| formula | symmetry | theory | result |
|---|---|---|---|
| Ba2CuBr6 | P21/c | r²SCAN+rVV10 | magnetic moment at the Cu site 0.50 μB |
| Zn11Ca | I4_1/amd, No. 141 | r2SCAN meta-GGA | 3d orbital population per Zn atom (occupied states) 10; EF-referenced center of mass of the occupied Zn 3d partial DOS -7.90 eV |